Task: estimate the HSE06 result for a V_O⁰ center (3-fold site) in Ru₂BiScO₆ (space group R3, no. 146) (30-atom supercell) (remark: doubtful: the average over energy may be far from the value at the Fermi level itself, and can even change the other way).
Answer: density of states N(E) averaged over approximately E_F ± 0.4 eV 0.354 states/eV per atom